Simulation summary

Formula & Space group & Functional & Result \\
\hline
PbSb2O6-type calcium metaantimonate & P-31m, No. 162 & Meep, on r²SCAN+rVV10 with the gap of HSE06 & wire-grid extinction ratio at 193 nm 8.6 dB; wire-grid transmittance at 193 nm 59 % \\
YMg2Au3 & P-3m1 & r2SCAN meta-GGA & density 10.21 g/cm³; energy above competing phases 19 meV/atom; cohesive energy 3.70 eV/atom; states at Fermi level 0.41 per eV per atom \\